Calculated properties

According to r²SCAN, a dilute Mo dopant in Ti3C [#71] has a ΔH_sol(Mo) of 0.47 eV, a Mo solution enthalpy at saturation of 0.73 eV and a misfit volume of Mo of -2.5 Å3.